Crystal; Space group; System; Functional; Remark; Result
Mg3WO6; P21/c, no. 14; (010) surface plane, 10.6 Å thick film; LAK; doubtful: it includes the strain energy of another functional's geometry; specific surface energy 1.27 J m-2
ordered Ga0.375Al0.625As; Cm, no. 8; neutral aluminum vacancy (site 4 of 4), 32 atoms/cell; LDA; -; "calculated largest energy gap near the Fermi level 0.589 eV; calculated electronic gap between occupied and empty levels 0.000 eV"
TiPdSi; Pnma, no. 62; substitutional manganese on the titanium site, 12.5% Mn substitution; PBEsol+DMFT; -; "largest persistent d-electron local moment in the paramagnet 3.362 μ_B; largest instantaneous d-shell moment m_inst 3.554 μ_B"
Sr2IrO3; Immm, no. 71; (100) surface plane, 3.6 Å thick film; HSE06; -; calculated bandgap 0.00 eV
Cs6AlSb3; P21/m; Ge substituting for Sb (8-fold site), 1 in 12; r²SCAN; -; "total spin moment m_s of the cell 1 μ_B; maximum local spin moment 0.269 μ_B"
SrMg2Sn4; P-1; neutral Sr vacancy, 28-atom cell; HISS; -; mean density of states in a window of roughly ±0.4 eV centred on E_F 0.291 states/eV per atom
VFeIrRh; I-4m2, no. 119; -; PBEsol; doubtful; "mean density of states in a window of roughly ±0.4 eV centred on E_F 0.915 states/eV per atom; maximum local spin moment 2.315 μ_B"
CaScTaIr2; I-4m2, no. 119; (100) surface plane, 8.7 Å thick film; HSE12s; -; mean density of states in a window of roughly ±0.2 eV centred on E_F 0.709 states/eV per atom